{"compound": "hexagonal Al₃IrNi₂Zr₃", "space_group": "P6̄2m", "method": "r²SCAN", "shear modulus [GPa]": 55.5, "E-modulus [GPa]": 149, "Poisson's ratio ν": 0.34, "mass per unit volume [g/cc]": 7.43, "modulus of hydrostatic compression [GPa]": 154, "elastic anisotropy index Aᵁ": 2.4}
{"compound": "ScMg3Co8", "space_group": "P3m1", "method": "r²SCAN", "shear modulus [GPa]": 49.3, "E-modulus [GPa]": 131, "Poisson's ratio ν": 0.33, "mass per unit volume [g/cc]": 6.11, "modulus of hydrostatic compression [GPa]": 129, "elastic anisotropy index Aᵁ": 0.44}
{"compound": "tetragonal BeCN₂", "space_group": "I4̄m2", "method": "r²SCAN", "shear modulus [GPa]": 39.3, "E-modulus [GPa]": 107, "Poisson's ratio ν": 0.36, "mass per unit volume [g/cc]": 2.15, "modulus of hydrostatic compression [GPa]": 111, "elastic anisotropy index Aᵁ": 9.8}
{"compound": "orthorhombic VCrO₄", "method": "r²SCAN+U", "shear modulus [GPa]": 63.2, "E-modulus [GPa]": 159, "Poisson's ratio ν": 0.26, "mass per unit volume [g/cc]": 4.01, "modulus of hydrostatic compression [GPa]": 103, "elastic anisotropy index Aᵁ": 0.35, "observed": "bulk modulus 63 GPa (VCrO4-type)"}
{"compound": "orthorhombic BiY₄P₂", "space_group": "Cmcm", "method": "r²SCAN+rVV10", "shear modulus [GPa]": 41.2, "E-modulus [GPa]": 104, "Poisson's ratio ν": 0.27, "mass per unit volume [g/cc]": 5.67, "modulus of hydrostatic compression [GPa]": 74.4, "elastic anisotropy index Aᵁ": 0.54}
{"compound": "BaRhSi", "space_group": "P4/nmm", "method": "r²SCAN+rVV10", "shear modulus [GPa]": 22.1, "E-modulus [GPa]": 55.0, "Poisson's ratio ν": 0.24, "mass per unit volume [g/cc]": 5.39, "modulus of hydrostatic compression [GPa]": 27.2, "elastic anisotropy index Aᵁ": 5.2}
{"compound": "hexagonal Bi₂CoTm₆", "space_group": "P6̄2m", "method": "r²SCAN+rVV10", "shear modulus [GPa]": 35.8, "E-modulus [GPa]": 91.1, "Poisson's ratio ν": 0.27, "mass per unit volume [g/cc]": 10.6, "modulus of hydrostatic compression [GPa]": 66.4, "elastic anisotropy index Aᵁ": 0.46}
{"compound": "rhombohedral AlZnAu₄Sc₂", "space_group": "R3̄m", "method": "r²SCAN", "shear modulus [GPa]": 17.4, "E-modulus [GPa]": 49.7, "Poisson's ratio ν": 0.43, "mass per unit volume [g/cc]": 11.5, "modulus of hydrostatic compression [GPa]": 124, "elastic anisotropy index Aᵁ": 0.63}
{"compound": "orthorhombic Mo₂Nb₂Ta", "space_group": "Cmcm", "method": "r²SCAN", "shear modulus [GPa]": 60.0, "E-modulus [GPa]": 165, "Poisson's ratio ν": 0.37, "mass per unit volume [g/cc]": 11, "modulus of hydrostatic compression [GPa]": 216, "elastic anisotropy index Aᵁ": 1.3}
{"compound": "orthorhombic Pb₃TeO₄I₂", "space_group": "Amm2", "method": "r²SCAN", "shear modulus [GPa]": 23.1, "E-modulus [GPa]": 59.0, "Poisson's ratio ν": 0.28, "mass per unit volume [g/cc]": 7.79, "modulus of hydrostatic compression [GPa]": 40.9, "elastic anisotropy index Aᵁ": 0.70, "observed": "Pb3TeO4I2 (tetragonal): density 7.73 g/cm³ (powder, X-ray density)"}
{"compound": "trigonal Nd₂O₂CN₂", "space_group": "P3̄m1", "method": "r²SCAN", "shear modulus [GPa]": 23.2, "E-modulus [GPa]": 65.1, "Poisson's ratio ν": 0.41, "mass per unit volume [g/cc]": 5.44, "modulus of hydrostatic compression [GPa]": 116, "elastic anisotropy index Aᵁ": 6.4}
{"compound": "orthorhombic PtNbSi", "space_group": "Pnma", "method": "r²SCAN", "shear modulus [GPa]": 90.4, "E-modulus [GPa]": 240, "Poisson's ratio ν": 0.33, "mass per unit volume [g/cc]": 11.5, "modulus of hydrostatic compression [GPa]": 230, "elastic anisotropy index Aᵁ": 0.16}
{"compound": "tetragonal ZnAg₂Br₄", "space_group": "I4̄2m", "method": "r²SCAN+rVV10", "shear modulus [GPa]": 2.7, "E-modulus [GPa]": 7.8, "Poisson's ratio ν": 0.42, "mass per unit volume [g/cc]": 4.90, "modulus of hydrostatic compression [GPa]": 14.5, "elastic anisotropy index Aᵁ": 1.6}
{"compound": "triclinic V₁₃BaO₁₈", "space_group": "P1", "method": "r²SCAN+U", "shear modulus [GPa]": 84.4, "E-modulus [GPa]": 214, "Poisson's ratio ν": 0.27, "mass per unit volume [g/cc]": 5.24, "modulus of hydrostatic compression [GPa]": 155, "elastic anisotropy index Aᵁ": 0.33}
{"compound": "tetragonal Al₂Pd₂Y", "space_group": "P4/nmm", "method": "r²SCAN", "shear modulus [GPa]": 21.8, "E-modulus [GPa]": 61.6, "Poisson's ratio ν": 0.41, "mass per unit volume [g/cc]": 6.43, "modulus of hydrostatic compression [GPa]": 114, "elastic anisotropy index Aᵁ": 2.3}
{"compound": "cubic AuNi₄Zr", "space_group": "F4̄3m", "method": "r²SCAN", "shear modulus [GPa]": 95.8, "E-modulus [GPa]": 248, "Poisson's ratio ν": 0.30, "mass per unit volume [g/cc]": 11.1, "modulus of hydrostatic compression [GPa]": 202, "elastic anisotropy index Aᵁ": 0.06}
{"compound": "SrCaBi3", "space_group": "Pnna", "method": "r²SCAN+rVV10", "shear modulus [GPa]": 20.4, "E-modulus [GPa]": 52.6, "Poisson's ratio ν": 0.29, "mass per unit volume [g/cc]": 7.55, "modulus of hydrostatic compression [GPa]": 40.7, "elastic anisotropy index Aᵁ": 0.29}
{"compound": "tetragonal Pr₄Na₅Si₄O₁₆F", "space_group": "I4̄", "method": "r²SCAN", "shear modulus [GPa]": 39.0, "E-modulus [GPa]": 103, "Poisson's ratio ν": 0.32, "mass per unit volume [g/cc]": 4.46, "modulus of hydrostatic compression [GPa]": 96.2, "elastic anisotropy index Aᵁ": 0.24}
{"compound": "MgScSe2", "space_group": "P-3m1", "method": "r²SCAN", "shear modulus [GPa]": 45.2, "E-modulus [GPa]": 113, "Poisson's ratio ν": 0.25, "mass per unit volume [g/cc]": 4.61, "modulus of hydrostatic compression [GPa]": 75.7, "elastic anisotropy index Aᵁ": 0.32}
{"compound": "cubic BiAuLi₂", "space_group": "F4̄3m", "method": "r²SCAN", "shear modulus [GPa]": 14.2, "E-modulus [GPa]": 39.1, "Poisson's ratio ν": 0.38, "mass per unit volume [g/cc]": 9.10, "modulus of hydrostatic compression [GPa]": 53.3, "elastic anisotropy index Aᵁ": 7.9}
{"compound": "tetragonal Mn₃NbTa₂", "space_group": "P4/mmm", "method": "r²SCAN", "shear modulus [GPa]": 121, "E-modulus [GPa]": 312, "Poisson's ratio ν": 0.29, "mass per unit volume [g/cc]": 12.1, "modulus of hydrostatic compression [GPa]": 246, "elastic anisotropy index Aᵁ": 0.57}
{"compound": "LuRu4B4", "space_group": "I41/acd", "method": "r²SCAN", "shear modulus [GPa]": 110, "E-modulus [GPa]": 290, "Poisson's ratio ν": 0.32, "mass per unit volume [g/cc]": 10.1, "modulus of hydrostatic compression [GPa]": 262, "elastic anisotropy index Aᵁ": 0.05, "observed": "density 10.03 g/cm³ (measured density)"}
{"compound": "monoclinic C₁₃H₉CoNO₅", "space_group": "C2/c", "method": "r²SCAN+rVV10", "shear modulus [GPa]": 9.8, "E-modulus [GPa]": 26.6, "Poisson's ratio ν": 0.35, "mass per unit volume [g/cc]": 1.72, "modulus of hydrostatic compression [GPa]": 22.6, "elastic anisotropy index Aᵁ": 4.9}
{"compound": "tetragonal RhLaAsF", "space_group": "P4/nmm", "method": "r²SCAN", "shear modulus [GPa]": 64.3, "E-modulus [GPa]": 164, "Poisson's ratio ν": 0.27, "mass per unit volume [g/cc]": 7.84, "modulus of hydrostatic compression [GPa]": 119, "elastic anisotropy index Aᵁ": 0.33}
{"compound": "monoclinic RhSi", "space_group": "P2₁/c", "method": "r²SCAN", "shear modulus [GPa]": 99.3, "E-modulus [GPa]": 254, "Poisson's ratio ν": 0.28, "mass per unit volume [g/cc]": 8.25, "modulus of hydrostatic compression [GPa]": 174, "elastic anisotropy index Aᵁ": 1.2, "observed": "RhSi (cubic, P213): density 8.513 g/cm³"}
{"compound": "tetragonal Ga₄Zn₃PdSr₂", "space_group": "P4̄m2", "method": "r²SCAN", "shear modulus [GPa]": 28.2, "E-modulus [GPa]": 73.6, "Poisson's ratio ν": 0.31, "mass per unit volume [g/cc]": 6.23, "modulus of hydrostatic compression [GPa]": 62.7, "elastic anisotropy index Aᵁ": 0.53}
{"compound": "HfZr2", "space_group": "P-62m", "method": "r²SCAN", "shear modulus [GPa]": 47.6, "E-modulus [GPa]": 123, "Poisson's ratio ν": 0.30, "mass per unit volume [g/cc]": 8.64, "modulus of hydrostatic compression [GPa]": 100, "elastic anisotropy index Aᵁ": 0.06}
{"compound": "hexagonal Sn₂Rh₄YCa", "space_group": "P6̄m2", "method": "r²SCAN", "shear modulus [GPa]": 40.4, "E-modulus [GPa]": 105, "Poisson's ratio ν": 0.30, "mass per unit volume [g/cc]": 8.20, "modulus of hydrostatic compression [GPa]": 80.4, "elastic anisotropy index Aᵁ": 0.43}
{"compound": "tetragonal AlRh₃Sc₄", "space_group": "P4/mmm", "method": "r²SCAN", "shear modulus [GPa]": 47.0, "E-modulus [GPa]": 125, "Poisson's ratio ν": 0.34, "mass per unit volume [g/cc]": 6.20, "modulus of hydrostatic compression [GPa]": 127, "elastic anisotropy index Aᵁ": 0.77}
{"compound": "monoclinic YLa₂Sr₃Te₆", "space_group": "C2/m", "method": "r²SCAN+rVV10", "shear modulus [GPa]": 27.1, "E-modulus [GPa]": 68.6, "Poisson's ratio ν": 0.26, "mass per unit volume [g/cc]": 5.66, "modulus of hydrostatic compression [GPa]": 48.6, "elastic anisotropy index Aᵁ": 2.2}
{"compound": "monoclinic In₅CuTe₈", "space_group": "C2", "method": "r²SCAN+rVV10", "shear modulus [GPa]": 16.3, "E-modulus [GPa]": 41.6, "Poisson's ratio ν": 0.27, "mass per unit volume [g/cc]": 5.79, "modulus of hydrostatic compression [GPa]": 30.5, "elastic anisotropy index Aᵁ": 0.92}
{"compound": "rhombohedral Ir₃Y₄", "space_group": "R3̄m", "method": "r²SCAN", "shear modulus [GPa]": 43.9, "E-modulus [GPa]": 116, "Poisson's ratio ν": 0.32, "mass per unit volume [g/cc]": 9.86, "modulus of hydrostatic compression [GPa]": 108, "elastic anisotropy index Aᵁ": 0.74}